| formula | symmetry | theory | high-frequency dielectric constant ε_∞ | lattice contribution to the static dielectric constant | refractive index (RI) | refractive index anisotropy (Δn) | sub-gap reflectivity R | high-frequency polarizability α_∞ [Å³ per formula unit] |
|---|---|---|---|---|---|---|---|---|
| TaMnCa₂O₆ | P2₁/m | r2SCAN+U and HSE06 | 4.52 | 21.3 | 2.13 | 0.159 | 0.130 | 15.2 |